Simulation summary

When a P4mm BaTiO3(001) ferroelectric capacitor with NiO2-terminated LaNiO3(001) top and bottom electrodes in short circuit (17 cation planes thick, ending in BaO, cubic perovskite LaNiO3 strained to fit the film, abrupt single-domain model, at the interface that the polarization points away from) is calculated with r2SCAN+rVV10 (remark: not checked against measurements), the areal density of contacts from the film's Ba to the electrode's Ni is 25.4 per nm², the shortest length of contacts from the film's Ba to the electrode's Ni is 3.37 Å, the mean length of contacts from the film's Ba to the electrode's Ni is 3.37 Å, the areal density of contacts from the film's Ba to the electrode's La is 6.4 per nm², the shortest length of contacts from the film's Ba to the electrode's La is 3.74 Å and the mean length of contacts from the film's Ba to the electrode's La is 3.74 Å.